Calculated properties

Q: What does r2SCAN+rVV10 give for Ba2NbS4 in I4/mmm?
A: The EFG tensor eigenvalue V_zz for Ba is -2.72 ×10²¹ V/m², the EFG asymmetry parameter η at the Ba site is 0.00, the unsigned quadrupole coupling constant (QCC) of Ba is 15.5 MHz, the max. NQR freq. (Ba) is 7.77 MHz, the EFG tensor eigenvalue V_zz for Nb is 2.18 ×10²¹ V/m² and the EFG asymmetry parameter η at the Nb site is 0.00.

Q: What does r²SCAN give for GdO7SbScY in Imma?
A: The EFG tensor eigenvalue V_zz for Sc is 5.08 ×10²¹ V/m², the EFG asymmetry parameter η at the Sc site is 0.40, the unsigned quadrupole coupling constant (QCC) of Sc is 27.0 MHz, the max. NQR freq. (Sc) is 5.69 MHz, the EFG tensor eigenvalue V_zz for Sb is 11.7 ×10²¹ V/m² and the EFG asymmetry parameter η at the Sb site is 0.34.

Q: What does r2SCAN+rVV10 give for SeTeTi in C2/m?
A: The EFG tensor eigenvalue V_zz for Se is 2.95 ×10²¹ V/m² and the EFG asymmetry parameter η at the Se site is 0.88.

Q: What does r2SCAN+U+rVV10 give for F8In2Ti in C2/m?
A: The EFG tensor eigenvalue V_zz for In is -26.0 ×10²¹ V/m², the EFG asymmetry parameter η at the In site is 0.50, the unsigned quadrupole coupling constant (QCC) of In is 485 MHz, the max. NQR freq. (In) is 79.1 MHz, the EFG tensor eigenvalue V_zz for Ti is -5.28 ×10²¹ V/m² and the EFG asymmetry parameter η at the Ti site is 0.10.

Task: estimate the r2SCAN+rVV10 result for Al2BrITe2 in Cm.
Answer: EFG tensor eigenvalue V_zz for I 50.5 ×10²¹ V/m², EFG asymmetry parameter η at the I site 0.12, unsigned quadrupole coupling constant (QCC) of I 840 MHz, max. NQR freq. (I) 251 MHz, EFG tensor eigenvalue V_zz for Br 30.9 ×10²¹ V/m² and EFG asymmetry parameter η at the Br site 0.02

Task: estimate the r2SCAN+rVV10 result for CaSb2 in P21/m.
Answer: EFG tensor eigenvalue V_zz for Ca 0.97 ×10²¹ V/m², EFG asymmetry parameter η at the Ca site 0.16, unsigned quadrupole coupling constant (QCC) of Ca 0.953 MHz and max. NQR freq. (Ca) 0.204 MHz

Task: estimate the r2SCAN+rVV10 result for AgGeTeSe in P4mm.
Answer: EFG tensor eigenvalue V_zz for Te -35.8 ×10²¹ V/m², EFG asymmetry parameter η at the Te site 0.00, EFG tensor eigenvalue V_zz for Se 17.5 ×10²¹ V/m² and EFG asymmetry parameter η at the Se site 0.00

Task: estimate the r2SCAN+rVV10 result for Sb2SnSr2 in P4/mbm.
Answer: EFG tensor eigenvalue V_zz for Sb -30.5 ×10²¹ V/m², EFG asymmetry parameter η at the Sb site 0.64, unsigned quadrupole coupling constant (QCC) of Sb 400 MHz and max. NQR freq. (Sb) 112 MHz

Task: estimate the r²SCAN result for Ni2Pt3Zn4 in C2/m.
Answer: EFG tensor eigenvalue V_zz for Ni 1.77 ×10²¹ V/m², EFG asymmetry parameter η at the Ni site 0.61, unsigned quadrupole coupling constant (QCC) of Ni 6.95 MHz and max. NQR freq. (Ni) 3.68 MHz

Task: estimate the r2SCAN+rVV10 result for Ac3Cs4LaS8 in R-3m.
Answer: EFG tensor eigenvalue V_zz for La 5.92 ×10²¹ V/m², EFG asymmetry parameter η at the La site 0.00, unsigned quadrupole coupling constant (QCC) of La 29.5 MHz, max. NQR freq. (La) 6.32 MHz, EFG tensor eigenvalue V_zz for Ac 16.4 ×10²¹ V/m² and EFG asymmetry parameter η at the Ac site 0.17

Q: What does r²SCAN give for AsCoZn in P4/nmm?
A: The EFG tensor eigenvalue V_zz for Co is -2.27 ×10²¹ V/m², the EFG asymmetry parameter η at the Co site is 0.00, the unsigned quadrupole coupling constant (QCC) of Co is 23.1 MHz, the max. NQR freq. (Co) is 4.95 MHz, the EFG tensor eigenvalue V_zz for Zn is -4.07 ×10²¹ V/m² and the EFG asymmetry parameter η at the Zn site is 0.00.

Q: What does r2SCAN+rVV10 give for vacancy-ordered double perovskite Cs2I6Pd?
A: The EFG tensor eigenvalue V_zz for Cs is 0.00 ×10²¹ V/m², the EFG tensor eigenvalue V_zz for Pd is 0.00 ×10²¹ V/m², the EFG tensor eigenvalue V_zz for I is 78.8 ×10²¹ V/m², the EFG asymmetry parameter η at the I site is 0.00, the unsigned quadrupole coupling constant (QCC) of I is 1312 MHz and the max. NQR freq. (I) is 394 MHz.